Computed values

| Compound | System | Functional | Remark | Result |
|---|---|---|---|---|
| Si(100)-(2×1), with one F on each dimer atom | B atom (in BCl2; bonded to 2 Cl, and to F of the surface) of reacted BCl3 (split into BCl2F (with F from the slab, with no bond to the surface) and Cl (on Si)), coverage 0.85 per nm² | HSE06 ΔSCF on r2SCAN+rVV10 geometries | its lab check passed, but had no case like this; other products may be lower; less sure, as electrons probably drifted into a level that the hole pulls down | B 1s core ionization energy (relative to the vacuum level of the surface with no adsorbate, calibrated using one experimental peak) 199.93 eV |
| α-cristobalite SiO2(101) surface with 2.4 OSi(CH3)3 and 2.4 OH groups per nm² | B atom (in BCl2; bonded to 2 Cl, and to C of the surface) of reacted BCl3 (split into CH3BCl2 (with CH3 from the slab, with no bond to the surface) and Cl (on Si)), coverage 0.61 per nm² | PBEsol ΔSCF on r2SCAN+rVV10 geometries | its lab check passed, but had no case like this; one of several forms of this termination; other products may be lower; less sure, as electrons probably drifted into a level that the hole pulls down | B 1s core ionization energy (relative to the vacuum level of the surface with no adsorbate, calibrated using one experimental peak) 197.36 eV |
| α-Al2O3 (0001) (hydroxylated, bridging OH: 15.3 nm⁻²) | B atom (in B2H5; bonded to 4 H and B) of the adsorbed product of the step O-H* + B2H6 → O-B2H5* + H2, coverage 0.73 per nm² | HSE06 ΔSCF on r2SCAN+rVV10 geometries | its lab check passed, but had no case like this; the product may have lower forms | B 1s core ionization energy (relative to the vacuum level of the surface with no adsorbate, calibrated using one experimental peak) 193.86 eV |
| Mo(110), with half a layer of O in threefold hollows (2×1) | B atom (bonded to 4 H and B; 2.5 Å above the adsorbate-free surface's top heavy atom) of intact adsorbed B2H6, coverage 0.89 per nm² | PBEsol ΔSCF on r2SCAN+rVV10 geometries | its lab check passed, but had no case like this; at best metastable, as a reacted form is lower | B 1s binding energy (referenced to the Fermi level, calibrated to one measured line) 189.90 eV |
| bare m-HfO2(001) surface | B atom (in BCl2; bonded to 2 Cl, and to 2 O of the surface) of reacted BCl3 (split into BCl2 (on Hf and O) and Cl (on Hf)), coverage 0.95 per nm² | r2SCAN ΔSCF on r2SCAN+rVV10 geometries | its lab check passed, but had no case like this; the surface is metastable, as it has a lower form; other products may be lower | B 1s core ionization energy (relative to the vacuum level of the surface with no adsorbate, calibrated using one experimental peak) 198.41 eV |